First-principles data

## hexagonal lanthanum oxide [P-3m1], O self-interstitial, charge -1, spin 1/2, about C2h symmetry, nucleus: La with 8 O at 2.35 to 2.85 Å, 2.65 Å from the atom with the most spin, mean of 4 alike
HSE results
remark: this charge is never the stable one
net spin on the atom (in its Voronoi cell): -0.005 electrons
net d spin on the atom (in its PAW sphere): -0.003 electrons
net f spin on the atom (in its PAW sphere): -0.001 electrons

## polar orthorhombic hafnium oxide [Pca2_1], F on the O site, charge 0, spin 1/2, on the O site with 3 Hf at a mean 2.10 Å, about C1 symmetry, nucleus: Hf with 7 O at 2.07 to 2.19 Å, 3.3 Å from the atom with the most spin
DD-PBE0 on HSE06 geometries results
remark: this charge is never the stable one; the electron may be partly the host's own
net spin on the atom (in its Voronoi cell): 0.072 electrons

## 4H-SiC [P63mc], F on C's site next to N on C's site, 4H polytype, charge -1, spin 1/2, on the hexagonal site of C and the quasi-cubic site of C, about C1 symmetry, nucleus: Si with 3 C at 1.89 to 1.94 Å, 2.97 Å from the atom with the most spin
r²SCAN on HSE06 geometries results
net spin on the atom (in its Voronoi cell): 0.171 electrons

## alpha-quartz SiO2 [P3221], interstitial N, charge 0, spin 1/2, about C1 symmetry, nucleus: Si with 4 O at 1.61 Å, 3.73 Å from the atom with the most spin
HSE results
net spin on the atom (in its Voronoi cell): 0.000 electrons

## diamond cubic Si [Fd-3m], Sc on Si's site, charge 0, spin 1/2, about Cs symmetry, nucleus: Si with 4 Si at 2.35 to 2.36 Å, 3.39 Å from the atom with the most spin, mean of 3 alike
PBEsol on HSE06 geometries results
remark: sensitive to the k-mesh
net spin on the atom (in its Voronoi cell): 0.024 electrons

## baddeleyite (zirconia), oxygen divacancy, charge -1, spin 1/2, on the O site with 4 Zr at a mean 2.21 Å and the O site with 4 Zr at a mean 2.21 Å, about Ci symmetry, nucleus: Zr with 7 O at 2.03 to 2.29 Å, 3.93 Å from the atom with the most spin, mean of 2 alike
r²SCAN on HSE06 geometries results
net spin on the atom (in its Voronoi cell): 0.002 electrons

## beta-silicon nitride, N antisite on the Si site, charge +2, spin 1/2, about Cs symmetry, nucleus: Si with 4 N at 1.72 to 1.73 Å, 1.72 Å from the atom with the most spin, the higher in isotropic coupling's size of 2 such
DD-PBE0 on HSE06 geometries results
net spin on the atom (in its Voronoi cell): 0.007 electrons

## Si2N2O [Cmc21], B on Si's site next to a vacancy of N, charge -1, spin 1/2, about C1 symmetry, nucleus: Si with 1 O at 1.65 Å, 2 N at 1.74 to 1.77 Å and 1 Si at 2.48 Å, 3.43 Å from the atom with the most spin
DD-PBE0 on HSE06 geometries results
remark: this charge is never the stable one
net spin on the atom (in its Voronoi cell): 0.172 electrons

## monoclinic HZO [Pc], pair made of Al on the Hf site and the O vacancy, polar orthorhombic phase, Hf and Zr in alternate (001) planes, charge 0, spin 1/2, on the O site with 2 Hf and 2 Zr at a mean 2.19 Å, about C1 symmetry, nucleus: Zr with 6 O at 2.04 to 2.28 Å, 3.45 Å from the atom with the most spin
DD-PBE0 on HSE06 geometries results
net spin on the atom (in its Voronoi cell): 0.158 electrons

## zinc blende SiGe [F-43m], Fe interstitial, an ordered alloy, charge 0, spin 1, about Td symmetry, nucleus: Si with 4 Ge at 2.40 to 2.42 Å and 1 Fe at 2.42 Å, 2.42 Å from the atom with the most spin, mean of 4 alike
DD-PBE0 on HSE06 geometries results
net spin on the atom (in its Voronoi cell): 0.017 electrons